Computed values

Formula	Symmetry	Functional	Calculated band gap [eV]
C₁₃H₁₅CuN₃O₅	Pc, monoclinic	HSE	3.96